Calculated properties

compound  space group  method  result  experiment
Sr₂MnMoN₄ (strontium manganese molybdenum nitride)  Pmmn  HSE06  high-frequency dielectric constant 6.13; index of refraction (n) 2.48; refractive index anisotropy (Δn) 0.245; below-gap reflectance 0.180; electronic contribution to the polarizability 19.1 Å³ per formula unit  -
BaAlSi₅O₂N₇  P1  HSE06  high-frequency dielectric constant 3.67; index of refraction (n) 1.91; refractive index anisotropy (Δn) 0.039; below-gap reflectance 0.098; electronic contribution to the polarizability 22.0 Å³ per formula unit  -
ZnFeRhO₄ (zinc iron rhodium oxide)  Imma  r²SCAN+U and HSE06  high-frequency dielectric constant 5.23; ionic dielectric constant 8.12; index of refraction (n) 2.29; refractive index anisotropy (Δn) 0.108; below-gap reflectance 0.153; electronic contribution to the polarizability 10.6 Å³ per formula unit  -
BaFe₂O(BO₃)₂  R32  HSE06  high-frequency dielectric constant 2.88; index of refraction (n) 1.70; refractive index anisotropy (Δn) 0.060; below-gap reflectance 0.067; electronic contribution to the polarizability 17.9 Å³ per formula unit  -
Rb₂MnBr₄ (rubidium manganese bromide)  I4/mmm  r²SCAN+U+rVV10 and HSE06  high-frequency dielectric constant 2.96; ionic dielectric constant 4.97; index of refraction (n) 1.72; refractive index anisotropy (Δn) 0.038; below-gap reflectance 0.070; electronic contribution to the polarizability 22.4 Å³ per formula unit  -
Na₂PdS₂ (sodium palladium sulfide)  Cmc2₁  HSE06  high-frequency dielectric constant 5.57; index of refraction (n) 2.36; refractive index anisotropy (Δn) 0.852; below-gap reflectance 0.164; electronic contribution to the polarizability 14.4 Å³ per formula unit  -
Lu₂Ti₂O₇ (lutetium titanium oxide)  C2/m  r²SCAN  high-frequency dielectric constant 4.00; ionic dielectric constant 9.55; index of refraction (n) 2.00; refractive index anisotropy (Δn) 0.077; below-gap reflectance 0.111; electronic contribution to the polarizability 18.6 Å³ per formula unit  -
kieserite (MgSO₄·H₂O)  -  r²SCAN  high-frequency dielectric constant 2.38; ionic dielectric constant 3.42; index of refraction (n) 1.54; refractive index anisotropy (Δn) 0.074; below-gap reflectance 0.046; electronic contribution to the polarizability 6.70 Å³ per formula unit  refractive index 1.523 (monoclinic, single value listed), size of the birefringence 0.064 (kieserite, at 589 nm, gamma minus alpha)
elpasolite Rb₂NaYF₆  Fm-3m  HSE06  high-frequency dielectric constant 2.01; index of refraction (n) 1.42; refractive index anisotropy (Δn) 0.000; below-gap reflectance 0.030; electronic contribution to the polarizability 10.3 Å³ per formula unit  -
Zn2Sn2SbP3  C2  r²SCAN and r²SCAN+rVV10  high-frequency dielectric constant 12.3; ionic dielectric constant 2.13; index of refraction (n) 3.51; refractive index anisotropy (Δn) 0.199; below-gap reflectance 0.310; electronic contribution to the polarizability 36.7 Å³ per formula unit  -
BaSi₇N₁₀  Pc  r²SCAN  high-frequency dielectric constant 4.08; ionic dielectric constant 7.77; index of refraction (n) 2.02; refractive index anisotropy (Δn) 0.016; below-gap reflectance 0.114; electronic contribution to the polarizability 25.8 Å³ per formula unit  -
ZrCl₃ (zirconium chloride)  C2/m  HSE06  high-frequency dielectric constant 3.91; index of refraction (n) 1.98; refractive index anisotropy (Δn) 0.485; below-gap reflectance 0.108; electronic contribution to the polarizability 11.9 Å³ per formula unit  -
CAs2O5  P1  HSE06  high-frequency dielectric constant 3.17; index of refraction (n) 1.78; refractive index anisotropy (Δn) 0.203; below-gap reflectance 0.079; electronic contribution to the polarizability 11.2 Å³ per formula unit  -
TbH₂Br  R-3m  r²SCAN and r²SCAN+rVV10  high-frequency dielectric constant 5.07; ionic dielectric constant 4.71; index of refraction (n) 2.25; refractive index anisotropy (Δn) 0.319; below-gap reflectance 0.148; electronic contribution to the polarizability 8.62 Å³ per formula unit  -
YWN₃ (yttrium tungsten nitride)  Cmcm  r²SCAN  high-frequency dielectric constant 7.41; ionic dielectric constant 10.3; index of refraction (n) 2.72; refractive index anisotropy (Δn) 0.374; below-gap reflectance 0.214; electronic contribution to the polarizability 11.1 Å³ per formula unit  -
Pd(AsF₆)₂  P-1  HSE06  high-frequency dielectric constant 2.26; index of refraction (n) 1.50; refractive index anisotropy (Δn) 0.030; below-gap reflectance 0.041; electronic contribution to the polarizability 13.0 Å³ per formula unit  -
CuUO₄ (copper uranium oxide)  P2₁/c  r²SCAN and HSE06  high-frequency dielectric constant 4.66; ionic dielectric constant 8.03; index of refraction (n) 2.16; refractive index anisotropy (Δn) 0.077; below-gap reflectance 0.135; electronic contribution to the polarizability 10.3 Å³ per formula unit  -
RhNbO₄ (rhodium niobium oxide)  I4₁md  HSE06  high-frequency dielectric constant 6.71; index of refraction (n) 2.59; refractive index anisotropy (Δn) 0.132; below-gap reflectance 0.196; electronic contribution to the polarizability 10.5 Å³ per formula unit  -
RuP₃ (ruthenium phosphide)  P-1  r²SCAN  high-frequency dielectric constant 15.6; ionic dielectric constant 5.05; index of refraction (n) 3.95; refractive index anisotropy (Δn) 0.198; below-gap reflectance 0.355; electronic contribution to the polarizability 12.1 Å³ per formula unit  -
CsSO₃F  P2₁/c  r²SCAN  high-frequency dielectric constant 2.18; ionic dielectric constant 2.81; index of refraction (n) 1.48; refractive index anisotropy (Δn) 0.025; below-gap reflectance 0.037; electronic contribution to the polarizability 7.55 Å³ per formula unit  CsSO3F (phase not stated): refractive index 1.4645 (at 589 nm, along c)
BaCaAs₂O₇  P-1  r²SCAN  high-frequency dielectric constant 2.99; ionic dielectric constant 6.84; index of refraction (n) 1.73; refractive index anisotropy (Δn) 0.032; below-gap reflectance 0.071; electronic contribution to the polarizability 15.8 Å³ per formula unit  -
LaV₃O₉ (lanthanum vanadium oxide)  C222₁  HSE06  high-frequency dielectric constant 3.46; index of refraction (n) 1.86; refractive index anisotropy (Δn) 0.119; below-gap reflectance 0.090; electronic contribution to the polarizability 22.6 Å³ per formula unit  -
PbTi₂O₆ (lead titanium oxide)  C2/m  r²SCAN  high-frequency dielectric constant 6.50; ionic dielectric constant 26.9; index of refraction (n) 2.55; refractive index anisotropy (Δn) 0.195; below-gap reflectance 0.191; electronic contribution to the polarizability 16.8 Å³ per formula unit  -
Be2TeSe  I-42d  HSE06  high-frequency dielectric constant 6.22; index of refraction (n) 2.49; refractive index anisotropy (Δn) 0.004; below-gap reflectance 0.183; electronic contribution to the polarizability 12.0 Å³ per formula unit  -
AgAsO4  C2/c  HSE06  high-frequency dielectric constant 4.28; index of refraction (n) 2.07; refractive index anisotropy (Δn) 0.316; below-gap reflectance 0.121; electronic contribution to the polarizability 11.2 Å³ per formula unit  -
CaAg₂SnS₄ (calcium silver tin sulfide)  I-42m  HSE06  high-frequency dielectric constant 5.21; index of refraction (n) 2.28; refractive index anisotropy (Δn) 0.002; below-gap reflectance 0.153; electronic contribution to the polarizability 28.0 Å³ per formula unit  -
SrAg₂F₆ (strontium silver fluoride)  P2₁/m  HSE06  high-frequency dielectric constant 2.87; index of refraction (n) 1.70; refractive index anisotropy (Δn) 0.331; below-gap reflectance 0.067; electronic contribution to the polarizability 12.2 Å³ per formula unit  -
Se₂O₂F₂  C2  HSE06  high-frequency dielectric constant 3.84; index of refraction (n) 1.96; refractive index anisotropy (Δn) 0.417; below-gap reflectance 0.105; electronic contribution to the polarizability 10.9 Å³ per formula unit  -
Bi2ZnF8  C2/m  r²SCAN  high-frequency dielectric constant 2.93; ionic dielectric constant 15.8; index of refraction (n) 1.71; refractive index anisotropy (Δn) 0.034; below-gap reflectance 0.069; electronic contribution to the polarizability 14.9 Å³ per formula unit  -
Gd₃NCl₆  P-1  r²SCAN and HSE06  high-frequency dielectric constant 3.59; ionic dielectric constant 8.32; index of refraction (n) 1.90; refractive index anisotropy (Δn) 0.053; below-gap reflectance 0.096; electronic contribution to the polarizability 26.9 Å³ per formula unit  -
Gd₂Ge₂O₇  P4₁2₁2  r²SCAN and HSE06  high-frequency dielectric constant 3.41; ionic dielectric constant 7.75; index of refraction (n) 1.85; refractive index anisotropy (Δn) 0.015; below-gap reflectance 0.088; electronic contribution to the polarizability 15.8 Å³ per formula unit  Gd2Ge2O7 (phase not stated): refractive index 1.922
FeSc₂S₄ (iron scandium sulfide)  Fd-3m  r²SCAN+U and PBEsol+U  high-frequency dielectric constant 8.07; ionic dielectric constant 9.12; index of refraction (n) 2.84; refractive index anisotropy (Δn) 0.000; below-gap reflectance 0.230; electronic contribution to the polarizability 24.7 Å³ per formula unit  -